- MnSc₃C₃ in Cmcm: DFT (r2SCAN) magnetic moment per atom 0.00 Bohr magnetons per atom